{"compound": "BaAu", "space_group": "P63/mmc", "system": "on the lattice of BaIr", "method": "r2SCAN", "calculated band gap [eV]": 0.0}
{"compound": "Mn4Pd4Ge", "space_group": "I4/mmm", "system": "on the lattice of Ag4Pd4Ge", "method": "r2SCAN", "density of states within about 0.2 eV of the Fermi level [states/eV per atom]": 0.459, "spin polarisation near the Fermi level [%]": -27.98, "largest spin moment on one atom [μB]": 4.241}
{"compound": "BiZr2Sb", "space_group": "R3m", "system": "-1.5% [0001] uniaxial strain", "method": "PBEsol", "density of states within about 0.2 eV of the Fermi level [states/eV per atom]": 0.290, "mean Fermi velocity [10⁵ m/s]": 3.035, "energy relative to the unstrained cell [meV/atom]": 1.098, "uniaxial stress, positive in tension [GPa]": -0.940}
{"compound": "Pd8Te", "space_group": "I4/mmm", "method": "r2SCAN", "density of states within about 0.2 eV of the Fermi level [states/eV per atom]": 0.980}
{"compound": "Sc2CuAgSe4", "space_group": "I-42m", "system": "+0.75% [001] uniaxial strain", "method": "AM05", "volume [Å³/atom]": 25}
{"compound": "Pt2Se2ClF3", "space_group": "P1", "method": "LDA", "calculated band gap [eV]": 1.3}
{"compound": "YNbO4", "space_group": "P2/c", "system": "on the lattice of InNbO4", "method": "r2SCAN", "mean distance to the nearest neighbour [Å]": 1.934, "mean distance from the Y site to its 6 nearest neighbours [Å]": 2.276}
{"compound": "LiCaCoH6", "space_group": "F-43m", "system": "+2% biaxial strain in the (110) plane, other dimensions held", "method": "PBEsol", "remark": "without LO-TO splitting", "highest zone-center phonon frequency [cm-1]": 1875}
{"compound": "YMg5", "space_group": "Cmmm", "system": "[001]–[100] shear strain: +1.2%", "method": "AM05", "density of states within about 0.2 eV of the Fermi level [states/eV per atom]": 0.605}
{"compound": "cubic BAs", "space_group": "F-43m", "system": "[110]–[001] shear strain: +1.8%", "expt.": "unstrained BAs (zincblende, F-43m): thermal conductivity = 1300 W/(m K) (single crystal, 298 K)", "method": "PET-OMat-S+D3(BJ) (machine-learned potential)", "mean lattice thermal conductivity at 300 K [W/(m K)]": 1092, "mean lattice thermal conductivity at 300 K with a single isotope of each element [W/(m K)]": 1233}
{"compound": "Mo2N", "space_group": "P6_3/mmc", "method": "optB88-vdW", "lowest optical phonon at the zone centre (negative if imaginary) [cm⁻¹]": 56.38}
{"compound": "ordered Na0.5K0.5Cl", "space_group": "R-3m", "method": "WC", "volume [Å³/atom]": 26}
{"compound": "KCuO", "space_group": "I4/mmm", "system": "-1.5% biaxial strain in the (001) plane", "method": "DD-r2SCANH", "calculated band gap [eV]": 3.9}
{"compound": "ZrAg3LiSe4", "space_group": "P-43m", "method": "SevenNet-l3i5+D3(BJ) (machine-learned potential)", "bulk modulus [GPa]": 34}
{"compound": "PbAuNi2", "space_group": "P4/mmm", "method": "PBEsol", "bulk modulus [GPa]": 152}
{"compound": "B19 PtTi", "system": "+3% [001] uniaxial strain", "method": "PBEsol", "density of states within about 0.2 eV of the Fermi level [states/eV per atom]": 0.976, "mean Fermi velocity [10⁵ m/s]": 3.391, "energy relative to the unstrained cell [meV/atom]": 10.54, "uniaxial stress, positive in tension [GPa]": 7.186}
{"compound": "Si3GeTe4I4", "space_group": "P1", "method": "HSE06+D3(BJ)", "calculated smallest direct gap [eV]": 1.401}
{"compound": "NbAlBa2O6", "space_group": "Fm-3m", "system": "under 1.5 GPa pressure", "method": "HISS+SOC", "calculated band gap [eV]": 5.2}
{"compound": "Zr3Ti3C4", "space_group": "C2", "method": "HSE06", "volume [Å³/atom]": 14}
{"compound": "Ga4AsN3", "space_group": "P-43m", "method": "r2SCAN", "highest zone-centre vibration of the computed cell [cm⁻¹]": 536.2, "energy of mixing from GaAs and GaN in the F-43m structure [meV/atom]": 304.4}
{"compound": "zinc-blende CdTe", "space_group": "F-43m", "expt.": "Poisson's ratio = 0.41 (zincblende), longitudinal speed of sound = 3.08 km/s, transverse speed of sound = 1.7 km/s (zincblende, 300 K), Debye temperature = 158 K (sphalerite, best fit to thermal property data)", "method": "r2SCAN", "Poisson's ratio (Hill average)": 0.344, "longitudinal speed of sound in a polycrystal [km/s]": 3.246, "transverse speed of sound in a polycrystal [km/s]": 1.583, "elastic Debye temperature [K]": 161.4}
{"compound": "Nb4W", "space_group": "C2/m", "method": "r2SCAN", "calculated band gap [eV]": 0.0}
{"compound": "LuHAt2", "space_group": "P6_3/mmc", "method": "HSE06+D3", "volume [Å³/atom]": 28}
{"compound": "W3Ta8Mo", "space_group": "Immm", "system": "at 16 GPa", "method": "PBEsol", "density of states within about 0.4 eV of the Fermi level [states/eV per atom]": 0.866}